Computed values

According to r2SCAN, an O atom (bonded to 4 Zn; 2.85 Å from the defect) at an O vacancy holding one H (charge -1; as H on metal; the missing O was bonded to 1 Ga and 2 Zn; nearest metals Zn at 1.9 Å, Ga at 2.0 Å, Zn at 2.1 Å, Ga at 2.6 Å and Zn at 2.9 Å) in amorphous InGaZnO4 (remark: not checked against measurements; a learned potential made the glass; metals trap two of the electrons, and in HSE06 such forms are almost never as stable as charge +1; includes a lasting rearrangement of the glass; without the cell's charged background, about 0.2 eV higher per unit of positive charge; with the core hole its sign may differ) has an O 1s BE shift (initial state only) vs. mean O BE of the defect-free film of -0.10 eV and an O 1s BE shift (initial state only, same atom, defective minus pristine) of 0.14 eV.